Simulation summary

formula & symmetry & case & functional & remark & result \\
\hline
CsRbAgBi & Ama2, no. 40 & - & r²SCAN & doubtful & hole mass (harmonic mean over directions) 4.137 m_e \\
HfIrSb & P-42m, no. 111 & - & HSE06 & - & computed band gap 0.00 eV \\
Ga4Al3N3As4 & Imm2 & +3% biaxial strain in the (010) plane & PBEsol & - & computed band gap 0.00 eV \\
Ge4Sb2Te7 & R-3m & - & r²SCAN+rVV10 & - & hole mass (harmonic mean over directions) 0.051 m_e \\